Relaxed structures from a DFT study of a neutral Si atom on Ge's site in clean Ge(001)-2×1

They can include metastable forms and reference structures, such as a clean host or a free molecule. Learned potentials proposed many of the starting structures, and made any amorphous part.

A slab (Ge111H16Si), relaxed in r2SCAN+rVV10 with the first 32 atoms held:
128
Lattice="11.3144 0 0 0 11.3144 0 0 0 32.5" pbc="T T F"
H 3.415 0.586 6
H 9.072 0.586 6
H 5.071 2.242 6
H 10.728 2.242 6
H 0.586 3.415 6
H 6.244 3.415 6
H 2.242 5.071 6
H 7.899 5.071 6
H 3.415 6.244 6
H 9.072 6.244 6
H 5.071 7.899 6
H 10.728 7.899 6
H 0.586 9.072 6
H 6.244 9.072 6
H 2.242 10.728 6
H 7.899 10.728 6
Ge 4.243 1.414 7
Ge 9.9 1.414 7
Ge 1.414 4.243 7
Ge 7.072 4.243 7
Ge 4.243 7.072 7
Ge 9.9 7.072 7
Ge 1.414 9.9 7
Ge 7.072 9.9 7
Ge 0 0 8.414
Ge 5.657 0 8.414
Ge 2.829 2.829 8.414
Ge 8.486 2.829 8.414
Ge 0 5.657 8.414
Ge 5.657 5.657 8.414
Ge 2.829 8.486 8.414
Ge 8.486 8.486 8.414
Ge 1.414 1.415 9.818
Ge 7.072 1.414 9.825
Ge 4.243 4.243 9.825
Ge 9.9 4.243 9.818
Ge 1.414 7.071 9.825
Ge 7.072 7.072 9.818
Ge 4.243 9.9 9.818
Ge 9.9 9.9 9.825
Ge 2.828 0 11.225
Ge 8.486 0 11.238
Ge 0 2.829 11.225
Ge 5.658 2.829 11.239
Ge 2.829 5.657 11.238
Ge 8.485 5.657 11.225
Ge 0 8.486 11.238
Ge 5.657 8.486 11.225
Ge 4.238 1.409 12.644
Ge 9.906 1.419 12.644
Ge 1.409 4.238 12.644
Ge 7.077 4.249 12.645
Ge 4.249 7.076 12.644
Ge 9.895 7.065 12.644
Ge 1.419 9.906 12.644
Ge 7.066 9.895 12.644
Ge 0.005 0.005 14.057
Ge 2.818 2.817 14.055
Ge 8.498 2.84 14.056
Ge 5.661 5.662 14.058
Ge 11.309 5.652 14.057
Ge 2.841 8.497 14.056
Ge 8.474 8.474 14.055
Ge 5.653 11.31 14.057
Ge 7.076 1.419 15.445
Ge 4.237 4.239 15.446
Ge 1.418 7.076 15.444
Ge 9.895 9.895 15.444
Ge 1.412 1.41 15.493
Ge 9.905 4.245 15.494
Ge 7.069 7.068 15.494
Ge 4.248 9.903 15.493
Ge 8.484 -0.001 16.848
Ge 5.657 2.829 16.848
Ge 2.826 5.658 16.849
Ge 0 8.487 16.847
Ge 2.83 -0.001 16.916
Ge 0.003 2.828 16.917
Ge 8.486 5.655 16.916
Ge 5.658 8.487 16.917
Ge 4.27 1.437 18.296
Ge 9.879 1.386 18.293
Ge 7.047 4.217 18.297
Ge 1.442 4.266 18.301
Ge 4.218 7.046 18.294
Ge 9.927 7.094 18.293
Ge 1.391 9.874 18.295
Ge 7.096 9.926 18.3
Ge 5.676 0.022 19.716
Ge 8.428 2.764 19.706
Ge 2.894 2.886 19.714
Ge 5.635 5.638 19.71
Ge 0.019 5.677 19.711
Ge 2.771 8.426 19.71
Ge 8.547 8.542 19.707
Ge 11.298 11.295 19.709
Ge 1.436 1.444 21.011
Ge 9.869 4.22 21.005
Ge 7.089 7.103 21.006
Ge 4.21 9.882 21.014
Ge 7.051 1.393 21.238
Ge 4.274 4.262 21.24
Ge 1.394 7.046 21.233
Ge 9.927 9.919 21.229
Ge 2.828 0.015 22.409
Ge 11.306 2.832 22.399
Ge 8.469 5.653 22.398
Ge 5.651 8.491 22.402
Ge 5.692 2.852 22.705
Ge 2.827 5.651 22.687
Ge 0.005 8.485 22.683
Ge 8.488 11.304 22.682
Ge 4.111 1.441 24.008
Ge 9.872 1.564 23.999
Ge 1.441 4.075 24.011
Si 7.25 4.235 23.964
Ge 9.751 7.084 23.998
Ge 4.233 7.208 24.005
Ge 7.108 9.731 24.01
Ge 1.577 9.871 24.013
Ge 0.7 0.694 24.8
Ge 10.608 4.943 24.783
Ge 6.376 6.312 24.764
Ge 4.976 10.61 24.794
Ge 2.397 2.378 25.615
Ge 8.88 3.281 25.561
Ge 8.045 8.011 25.608
Ge 3.287 8.917 25.614

A slab (Ge111H16Si), relaxed in r2SCAN+rVV10 with the first 32 atoms held:
128
Lattice="11.3144 0 0 0 11.3144 0 0 0 32.5" pbc="T T F"
H 3.415 0.586 6
H 9.072 0.586 6
H 5.071 2.242 6
H 10.728 2.242 6
H 0.586 3.415 6
H 6.244 3.415 6
H 2.242 5.071 6
H 7.899 5.071 6
H 3.415 6.244 6
H 9.072 6.244 6
H 5.071 7.899 6
H 10.728 7.899 6
H 0.586 9.072 6
H 6.244 9.072 6
H 2.242 10.728 6
H 7.899 10.728 6
Ge 4.243 1.414 7
Ge 9.9 1.414 7
Ge 1.414 4.243 7
Ge 7.072 4.243 7
Ge 4.243 7.072 7
Ge 9.9 7.072 7
Ge 1.414 9.9 7
Ge 7.072 9.9 7
Ge 0 0 8.414
Ge 5.657 0 8.414
Ge 2.829 2.829 8.414
Ge 8.486 2.829 8.414
Ge 0 5.657 8.414
Ge 5.657 5.657 8.414
Ge 2.829 8.486 8.414
Ge 8.486 8.486 8.414
Ge 1.414 1.414 9.817
Ge 7.072 1.415 9.825
Ge 4.243 4.243 9.825
Ge 9.9 4.243 9.818
Ge 1.414 7.072 9.825
Ge 7.071 7.072 9.817
Ge 4.242 9.9 9.818
Ge 9.901 9.9 9.825
Ge 2.828 0 11.225
Ge 8.486 0 11.238
Ge 0 2.828 11.225
Ge 5.658 2.829 11.238
Ge 2.828 5.657 11.239
Ge 8.485 5.657 11.225
Ge 0 8.486 11.239
Ge 5.657 8.485 11.225
Ge 4.238 1.409 12.643
Ge 9.906 1.42 12.644
Ge 1.409 4.237 12.644
Ge 7.077 4.249 12.645
Ge 4.249 7.076 12.645
Ge 9.894 7.066 12.644
Ge 1.419 9.906 12.645
Ge 7.066 9.895 12.643
Ge 0.006 0.007 14.059
Ge 2.82 2.819 14.056
Ge 8.496 2.839 14.056
Ge 11.306 5.649 14.055
Ge 5.664 5.664 14.059
Ge 2.839 8.496 14.057
Ge 8.476 8.476 14.056
Ge 5.652 11.309 14.055
Ge 7.073 1.417 15.444
Ge 4.24 4.239 15.448
Ge 1.415 7.072 15.44
Ge 9.896 9.897 15.446
Ge 1.414 1.413 15.495
Ge 9.903 4.244 15.495
Ge 7.07 7.072 15.495
Ge 4.247 9.904 15.493
Ge 8.484 0.002 16.849
Ge 5.658 2.827 16.85
Ge 2.826 5.659 16.846
Ge 0.002 8.485 16.845
Ge 2.831 -0.001 16.918
Ge 0.005 2.83 16.919
Ge 8.487 5.658 16.918
Ge 5.657 8.489 16.919
Ge 4.268 1.44 18.301
Ge 9.882 1.385 18.295
Ge 7.044 4.222 18.297
Ge 1.442 4.273 18.3
Ge 4.211 7.051 18.293
Ge 9.931 7.096 18.295
Ge 1.394 9.868 18.294
Ge 7.097 9.928 18.301
Ge 5.678 0.024 19.722
Ge 8.447 2.785 19.702
Ge 2.879 2.881 19.716
Ge 5.617 5.635 19.704
Ge 0.034 5.692 19.716
Ge 2.773 8.431 19.719
Ge 8.539 8.533 19.708
Ge 11.294 11.276 19.705
Ge 1.424 1.422 21.009
Ge 9.891 4.232 21.013
Ge 7.074 7.088 21
Ge 4.218 9.88 21.029
Ge 7.067 1.414 21.223
Ge 4.246 4.275 21.241
Ge 9.935 9.897 21.233
Ge 1.403 7.059 21.254
Ge 2.843 0.026 22.416
Ge 0.058 2.878 22.397
Ge 8.529 5.718 22.387
Ge 5.668 8.493 22.413
Ge 5.679 2.853 22.676
Ge 2.81 5.642 22.724
Ge 11.304 8.471 22.723
Ge 8.481 11.3 22.656
Si 7.145 4.346 23.922
Ge 4.113 1.468 24.02
Ge 9.964 1.465 23.984
Ge 4.215 7.23 24.016
Ge 7.117 9.746 24.02
Ge 1.59 9.869 24.016
Ge 1.34 4.15 24.061
Ge 9.809 6.998 24.055
Ge 0.824 0.729 24.816
Ge 9.292 3.682 24.764
Ge 6.392 6.444 24.786
Ge 4.984 10.637 24.793
Ge 10.958 5.308 25.542
Ge 2.431 2.476 25.61
Ge 8.12 8.061 25.606
Ge 3.301 8.946 25.616
